Computed values

When an O atom (neighbours Ga at 1.80 Å (which has 4 O), Zn at 1.93 Å (4 O), In at 2.21 Å (6 O)) in amorphous InGaZnO4 (cooled at 3 K/ps) (defect-free, quenched sample 2, rearranged to a lower form, 1 eV broadening, energy scale calibrated to ZnO's measured peak) is calculated with r2SCAN with half a core hole (remark: such values missed their lab check; a learned potential made the glass), the onset energy of the oxygen K-edge NEXAFS spectrum at the 0.25 Mb level is 532.01 eV, the E_centroid (O K-edge XAS, 528–548 eV) is 538.98 eV, the location of the 1st of 3 maxima in the O K-edge absorption cross-section is 534.2 eV, the absorption peak position E_peak at the O K edge (peak 2 of 3) is 537.3 eV and the energy position of peak 3 of 3 in the O K-edge absorption spectrum is 546.3 eV.